First-principles data

| compound | space group | system | method | remark | result |
|---|---|---|---|---|---|
| α-Al2O3 | R-3c | Ge on Al's site next to Mg on Al's site, charge -1, spin 1/2, about C3 symmetry | HSE06 hybrid DFT | this charge is never the stable one | integrated spin density summed over all Al sites 0.02 electrons; integrated spin density summed over all Ge sites 0.40 electrons; integrated spin density summed over all Mg sites 0.00 electrons; integrated spin density summed over all O sites 0.58 electrons |
| w-AlN | - | carbon at the nitrogen position next to sulfur at the nitrogen position, charge +1, spin 1/2, about Cs symmetry | r²SCAN on HSE06 geometries | - | integrated spin density summed over all Al sites 0.13 electrons; integrated spin density summed over all C sites 0.63 electrons; integrated spin density summed over all N sites 0.17 electrons; integrated spin density summed over all S sites 0.08 electrons |